First-principles data

Q: What does ωB97M-V/SMD//B3LYP-D4 with no outer waters give for aqueous-phase [GeCl₃]− (trigonal pyramid, spin singlet)?
A: The Ge–Cl Wiberg bond index is 0.74.